First-principles data

Crystal & Symmetry & Theory & Result \\
\hline
C$_{16}$H$_{11}$NO$_3$ & P$\bar{1}$ & HSE06 & calculated band-gap energy 1.43 eV \\
Zr$_4$SiAs & P4/mcc & r2SCAN & average QTAIM charge of Zr 0.80 e; average QTAIM charge of Si -1.71 e; average QTAIM charge of As -1.49 e \\
L21 Ni$_2$TaAl & - & r2SCAN & DOS at E$_F$ with SOC 0.53 per eV per atom; cohesive energy including spin-orbit coupling 5.53 eV atom⁻¹ \\
CsTlNbCl$_6$ & C2/c & r2SCAN+rVV10 shifted to the HSE06 gap & refractive index extrapolated to infinite wavelength 1.87; high-frequency dielectric constant 3.48; refractive index n (λ = 589 nm) 1.84; birefringence in the long-wavelength limit 0.112; optical birefringence at 589 nm 0.058; optical absorption edge at 1 μm⁻¹ (direct transitions only) 1.66 eV \\